amorphous SiO$_{2}$ surface with OH at an areal density of 4.1 nm⁻², C atom (in C5H9N2, which has no bond to the surface; bonded to H and 2 N) of reacted 1,3-dimethylimidazol-2-ylidene (turned into C5H9N2 (with H from the slab, with no bond to the surface)), adsorbed at a surface density of 0.69 × 10¹⁴ per cm² | HSE06 ΔSCF on r²SCAN+rVV10 geometries (remark: not checked against measurements; one small patch, and a learned potential made the glass; the surface is metastable, as it has a lower form; other products may be lower) | core-level C 1s binding-energy shift (relative to C bonded to 2 N in gaseous IMe): 2.93 eV
hydroxylated m-HfO$_{2}$($\bar{1}$11) slab with 2.3 singly coordinated and 2.3 bridge-bonded OH groups per nm² of surface, C atom (in C8H20HfN2; bonded to 3 H and C; one of 4 alike) of the adsorbed product of the step O-H* + O-Hf(NEt2)3* → (O)2Hf(NEt2)2* + HNEt2 (earlier: Hf(NEt2)4 binds at O-H and loses NEt2 as HNEt2), adsorbed at a surface density of 0.76 × 10¹⁴ per cm² | PBEsol ΔSCF on r²SCAN+rVV10 geometries (remark: not checked against measurements; the product may have lower forms) | core-level C 1s binding-energy shift (relative to C bonded to 3 H and C in gaseous Hf(NEt2)4): -0.16 eV
OH/H-terminated Si(100)-(2×1) (one of each per dimer, all OH on the same side of the dimer row), C atom (in C5H8O2; bonded to O and 2 C, and to Si of the surface) of reacted acetylacetone (enol) (inserted into a surface Si-Si bond), adsorbed at a surface density of 0.85 × 10¹⁴ per cm² | HSE06 ΔSCF on r²SCAN+rVV10 geometries (remark: not checked against measurements; other products may be lower) | C 1s CLS (ref. C in gas-phase acacH, bonded to O and 2 C, heavy-neighbour distances 1.25, 1.43 and 1.50 Å): -2.38 eV
clean Ru(0001), C atom (bonded to 3 H and N; one of 2 alike) of intact adsorbed HNMe2, adsorbed at a surface density of 0.99 × 10¹⁴ per cm² | r²SCAN ΔSCF on r²SCAN+rVV10 geometries (remark: not checked against measurements) | core-level C 1s binding-energy shift (relative to C bonded to 3 H and N in gaseous HNMe2, after adding the adsorbate-free surface's work function): -0.77 eV | initial-state part of the C 1s shift (relative to C bonded to 3 H and N in gaseous HNMe2, after adding the adsorbate-free surface's work function): 1.83 eV | final-state (screening) part of the C 1s shift (relative to C bonded to 3 H and N in gaseous HNMe2, after adding the adsorbate-free surface's work function): -2.60 eV
clean Cu(111), C atom (bonded to 2 H and 2 C; one of 2 alike) of intact adsorbed BuNH2, adsorbed at a surface density of 1.14 × 10¹⁴ per cm² | r²SCAN ΔSCF on r²SCAN+rVV10 geometries (remark: not checked against measurements; the hole is probably overscreened in this small cell) | core-level C 1s binding-energy shift (relative to C bonded to 2 H and 2 C in gaseous BuNH2, 1.52 and 1.52 Å from its heavy neighbours, after adding the adsorbate-free surface's work function): -0.62 eV | final-state (screening) part of the C 1s shift (relative to C bonded to 2 H and 2 C in gaseous BuNH2, 1.52 and 1.52 Å from its heavy neighbours, after adding the adsorbate-free surface's work function): -1.77 eV
clean Mo(110), C atom (bonded to H and 2 C, and to Mo of the surface; C-C 1.43 to 1.45 Å, C-surface Mo 2.20 Å; one of 2 alike) of intact adsorbed pyridine, adsorbed at a surface density of 0.89 × 10¹⁴ per cm² | PBEsol ΔSCF on r²SCAN+rVV10 geometries (remark: not checked against measurements) | core-level C 1s binding-energy shift (relative to C bonded to H and 2 C in gaseous pyridine, 1.39 and 1.39 Å from its heavy neighbours, after adding the adsorbate-free surface's work function): -1.98 eV
clean W(110), C atom (in CO; bonded to O, and to 3 W of the surface) of reacted Mo(CO)6 (split into C5MoO5 (on W) and CO (on W)), adsorbed at a surface density of 0.88 × 10¹⁴ per cm² | PBEsol ΔSCF on r²SCAN+rVV10 geometries (remark: not checked against measurements; other products may be lower) | C 1s core-level shift (work function of the adsorbate-free surface added) with respect to C bound to O and Mo in gaseous molybdenum hexacarbonyl: -3.10 eV
amorphous InGaZnO$_{4}$ surface with OH at an areal density of 6.9 nm⁻², C atom (bonded to 3 H and C) of intact adsorbed EtOH, adsorbed at a surface density of 0.86 × 10¹⁴ per cm² | HSE06 ΔSCF on r²SCAN+rVV10 geometries (remark: not checked against measurements; one small patch, and a learned potential made the glass; the surface is metastable, as it has a lower form) | core-level C 1s binding-energy shift (relative to C bonded to 3 H and C in gaseous EtOH): -0.81 eV
SiO$_{2}$/4H-SiC(11$\bar{2}$0) interface, C atom (bonded to 4 Si at 1.75 to 1.93 Å; 1.7 Å from the defect's centre; 2.3 Å into the 4H-SiC from the interface) at a Si dangling bond (backed by three C) (charge +1; 1.1 Å into the 4H-SiC from the interface) in a stack | HSE06 ΔSCF (remark: atoms' shifts narrowly missed their lab check; one small model of the interface) | E$_{B}$(C 1s, with defect) − E$_{B}$(C 1s, same atom without defect): 1.17 eV
clean Ir(111), C atom (bonded to 2 H and 2 C; C-C 1.51 to 1.52 Å) of intact adsorbed BuSH, adsorbed at a surface density of 0.98 × 10¹⁴ per cm² | RPBE ΔSCF on r²SCAN+rVV10 geometries (remark: not checked against measurements) | core-level C 1s binding-energy shift (relative to C bonded to 2 H and 2 C in gaseous BuSH, 1.52 and 1.53 Å from its heavy neighbours, after adding the adsorbate-free surface's work function): -0.90 eV
bare (100) face of TiN, C atom (bonded to H, N and 2 C; one of 2 alike) of intact adsorbed SiH3(NiPr2), adsorbed at a surface density of 0.86 × 10¹⁴ per cm² | r²SCAN ΔSCF on r²SCAN+rVV10 geometries (remark: not checked against measurements; the hole is probably overscreened in this small cell) | core-level C 1s binding-energy shift (relative to C bonded to H, N and 2 C in gaseous SiH3(NiPr2), after adding the adsorbate-free surface's work function): -1.91 eV | final-state (screening) part of the C 1s shift (relative to C bonded to H, N and 2 C in gaseous SiH3(NiPr2), after adding the adsorbate-free surface's work function): -1.65 eV